When Suzuki-type Na6CdCl8 is calculated with DFT-r2SCAN, the ρ is 2.52 g/cc, the E_compound − E_competing phases is -6 meV per atom and the atomisation energy per atom is 3.15 eV per atom.

When L12 ZrPt3 is calculated with DFT-PBE, the ρ is 16.95 g/cc, the E_compound − E_competing phases is 12 meV per atom, the atomisation energy per atom is 6.74 eV per atom and the density of states at the Fermi level is 0.12 per eV per atom.

When Eu2OI2 (space group P-3m1) is calculated with r²SCAN+rVV10, the ρ is 6.62 g/cc, the E_compound − E_competing phases is 245 meV per atom, the atomisation energy per atom is 4.25 eV per atom and the density of states at the Fermi level is 0.23 per eV per atom.

We ran DFT-r2SCAN on SrCa4Mg4In (space group P4/m) and found that its ρ is 2.41 g/cc, its E_compound − E_competing phases is 49 meV per atom, its atomisation energy per atom is 2.12 eV per atom and its density of states at the Fermi level is 0.71 per eV per atom.

We ran DFT-r2SCAN on LiMnRuAs (space group Cmme) and found that its ρ is 7.09 g/cc, its atomisation energy per atom is 3.75 eV per atom and its density of states at the Fermi level is 0.30 per eV per atom.

When Ba(OH)F·H2O (space group Pm) (no spin) is calculated with r²SCAN+rVV10, the ρ is 4.56 g/cc and the atomisation energy per atom is 4.30 eV per atom.

We ran r²SCAN+rVV10 on KFe2P2 (space group I4/mmm) (no spin) and found that its ρ is 4.03 g/cc, its atomisation energy per atom is 3.97 eV per atom and its density of states at the Fermi level is 0.691 per eV per atom.

When NpPuO4 (space group P4/mmm) is calculated with DFT-r2SCAN, the ρ is 11.39 g/cc and the atomisation energy per atom is 6.79 eV per atom.

We ran DFT-r2SCAN on Heusler Ni2ZrGa and found that its ρ is 8.30 g/cc, its atomisation energy per atom is 5.00 eV per atom and its density of states at the Fermi level is 0.80 per eV per atom.

When Th2CoNi (space group Amm2) is calculated with DFT-r2SCAN, the ρ is 11.46 g/cc, the E_compound − E_competing phases is 2 meV per atom, the atomisation energy per atom is 5.59 eV per atom and the density of states at the Fermi level is 0.68 per eV per atom.

We ran DFT-r2SCAN on Li8Sb2Te (space group Immm) and found that its ρ is 3.35 g/cc, its E_compound − E_competing phases is 23 meV per atom and its atomisation energy per atom is 2.66 eV per atom.

When Ag3TeBr (space group R3) is calculated with r²SCAN+rVV10, the ρ is 7.13 g/cc, the E_compound − E_competing phases is 34 meV per atom and the atomisation energy per atom is 2.90 eV per atom.